First-principles data

1. tin(IV) sulfide, 2D slab: DFT-PBEsol mean 2D Young's modulus 70.77 N/m